First-principles data

formation of MoO(HCl)N* from MoO(NH)Cl* on the Mo/N-terminated (001) surface of β-Mo2N by r2SCAN+rVV10//rev-vdW-DF2 (remark: this method puts whole depositions too far uphill) => energy change of the surface reaction, each species adsorbed on its own 2.17 eV
bare Ru(0001), reaction [C4H9S]* + AlCl3 → Cl* + [C4H9S]AlCl2* at a full inhibitor layer of butanethiol (bound by BuSH → C4H9S* + ½ H2; 5.7 per nm²), less one molecule per cell,, 1.57 nm² cell by optB88-vdW//r2SCAN+rVV10 (remark: not checked against measurements) => ΔE_rxn (separated reactants → adsorbed products) -1.49 eV
the reaction Ir(CH2CHCH2)(CO)* → Ir(CH2CHCH2)* + CO* on Ir(111) by r2SCAN+rVV10//rev-vdW-DF2 (remark: this method puts whole depositions too far uphill) => energy change of the surface reaction, each species adsorbed on its own -0.19 eV
clean (110) surface of tungsten, reaction Mo(cht)(CO)3 → Mo(cht)(CO)2* + CO* (Mo(cht)(CO)3 = tricarbonyl(cycloheptatriene)molybdenum), 1.13 nm² cell by optB88-vdW//r2SCAN+rVV10 (remark: not checked against measurements) => ΔE_r for forming the adsorbed products from the non-interacting reactants, with the surface annealed -5.63 eV
MoOF4* + Si(CH3)3* → MoOF3* + SiF(CH3)3* on Mo(110) by optB88-vdW//rev-vdW-DF2 (remark: this method puts whole depositions too far uphill) => energy change of the surface reaction, each species adsorbed on its own -0.20 eV
low-cristobalite SiO2(101) carrying 4.9 surface-bound NH2 species per nm², reaction NH2* + BuSH → SBu* + NH3 (BuSH = butanethiol), 1.63 nm² cell by ωB97M-V//r2SCAN+rVV10 (remark: not checked against measurements; the slab has a lower form; the surface is metastable, as it has a lower form) => reaction energy from the separated reactants to the separated products -0.02 eV
splitting of chemisorbed CH2OH into adsorbed HCHO and a hydrogen adatom on Si-terminated WSi2(112) with the tetragonal structure by rev-vdW-DF2 (remark: not checked against measurements) => energy change of the surface reaction, each species adsorbed on its own -0.70 eV
surface reaction CH3C(O)NCH* + O* ⟶ CH3C(O)NC* + OH* on the Rh(111) slab by r2SCAN+rVV10//rev-vdW-DF2 (remark: not checked against measurements; the slab's lower magnetic state isn't used) => energy change of the surface reaction, each species adsorbed on its own -0.09 eV
loss of one H atom from adsorbed SiHF3 to the surface, forming SiF3* and H*, on Si-terminated TiSi2 (C54) (111) by optB88-vdW//rev-vdW-DF2 (remark: not checked against measurements; a pose with a barely broken bond is lower) => energy change of the surface reaction, each species adsorbed on its own -0.45 eV
bare TiN(100) slab, reaction MoO2Cl2 → MoO2Cl* + Cl*, 1.16 nm² cell by optB88-vdW//r2SCAN+rVV10 (remark: not checked against measurements) => ΔE_rxn (separated reactants → adsorbed products) -3.77 eV
the reaction ScHCl2* + H* → ScCl2* + H2* on Al/Sc-terminated Al3Sc(111) by r2SCAN+rVV10//rev-vdW-DF2 (remark: this method puts whole depositions too far uphill) => energy change of the surface reaction, each species adsorbed on its own 0.57 eV
the reaction SiCl2SiCl3* → SiCl3* + SiCl2* on Ni/Si-terminated NiSi(111) by rev-vdW-DF2 (remark: not checked against measurements) => energy change of the surface reaction, each species adsorbed on its own -0.80 eV
hydrogen transfer from adsorbed Si2H6 to the Si-terminated HfSi(210) surface (b < c < a setting) to form adsorbed SiH3SiH2 by rev-vdW-DF2 (remark: not checked against measurements) => energy change of the surface reaction, each species adsorbed on its own -0.51 eV
elementary step SiF3* → SiF2* + F* on Si-terminated MoSi2(10-11) (hexagonal phase) by optB88-vdW//rev-vdW-DF2 (remark: not checked against measurements) => energy change of the surface reaction, each species adsorbed on its own -0.05 eV
uncovered monoclinic HfO2 (001), etch step ClF3(g) → ClF (near the surface, with no covalent bond to it) + F (on 1 Hf and 1 O) + F (on 2 Hf) (ClF3 breaking its Cl-F bond), 1.06 nm² cell by rev-vdW-DF2//r2SCAN+rVV10 (remark: not checked against measurements; the surface is metastable, as it has a lower form) => product energy with respect to the separated reactants -2.01 eV
O-transfer step from adsorbed CoO(CH2CHCH2) to the Co(0001) surface, CoO(CH2CHCH2)* → Co(CH2CHCH2)* + O* by optB88-vdW//rev-vdW-DF2 (remark: this method puts whole depositions too far uphill) => energy change of the surface reaction, each species adsorbed on its own 0.19 eV